compound  space group  system  theory  m_e* [m_0]
BaSrIn2O5  Cc  ε = +1.5% along [100], all other strain components zero  r2SCAN  0.29